Computed values

Formula & Symmetry & System & experimental value & Theory & Remark & Result \\
\hline
trigonal Mg$_2$MnF$_6$ (magnesium manganese fluoride) & P-31m & - & - & derived from the RPA on the spins' coupling (on r2SCAN+U's orbitals) & too small to rank the orders & energy gain of the best antiparallel spin arrangement over parallel alignment in the random phase approximation 0.0 meV per magnetic atom \\
half-Heusler ScPdSb & F-43m & - & - & DFT-r2SCAN & - & bulk modulus B 109 GPa \\
L12 FePd3 & Pm-3m & - & - & DFT-r2SCAN & - & mass density 10.83 g cm⁻³; formation energy with respect to competing phases 2 meV per atom; atomisation energy per atom 4.40 eV atom⁻¹; electronic DOS g(E$_F$) 0.46 per eV per atom \\
rhombohedral RbBaI$_3$ (rubidium barium iodide) & R-3 & (0001) surface plane & - & DFT-r2SCAN & - & surface energy 0.1 J/m^2 \\
full-Heusler Sr$_2$AuBi(110) surface & - & - & - & DFT-r2SCAN & - & surface energy 0.5 J/m^2 \\
tetragonal Zr$_8$Ru$_3$Zn intermetallic & P4/mmm & - & - & DFT-r2SCAN & - & mass density 7.83 g cm⁻³; formation energy with respect to competing phases 28 meV per atom; atomisation energy per atom 5.88 eV atom⁻¹; electronic DOS g(E$_F$) 0.78 per eV per atom \\
high-temperature hexagonal BaAl$_2$O$_4$ & - & - & BaAl2O4 (P63): formation enthalpy -557.88 kcal/mol (298 K) & DFT-r2SCAN & - & formation energy -3.3 eV atom⁻¹ \\
tetragonal TaMo$_2$ intermetallic & I4/mmm & - & - & DFT-r2SCAN & - & formation energy -0.2 eV atom⁻¹ \\